DFT results

At the DFT (r2SCAN) level, the (2 0 1) face of PdTl (P213) shows a surface energy γ of 0.6 J/m2.